crystal; symmetry; functional; result
MgZn3S3Te; Amm2; PET-MAD-S 1.6 (machine-learned potential); "G_Hill 27.14 GPa; Young's modulus E in the Hill approximation 71.08 GPa; highest Gamma-point phonon wavenumber of the calculated cell 328.0 cm⁻¹; VRH Poisson's ratio 0.310; isotropic aggregate VP 4.902 km/s; polycrystalline transverse sound velocity 2.574 km/s"
HgMgS2; No. 122; MACE-MPA-0 (machine-learned potential); "G_Hill 17.85 GPa; Young's modulus E in the Hill approximation 48.00 GPa; stiffness matrix element C11 63.50 GPa; stiffness matrix element C12 44.30 GPa; stiffness matrix element C13 45.73 GPa; stiffness matrix element C33 66.04 GPa"